Simulation summary

We ran r2SCAN+rVV10 on free-standing monolayer 1H-MoS<sub>2</sub> with one Re_Mo substitutional defect and one adsorbed Sr atom (at the transition state for passing through) and found that its shortest Sr–Mo interatomic distance is 2.66 angstrom and its energy penalty for distorting the sheet is 8.48 eV.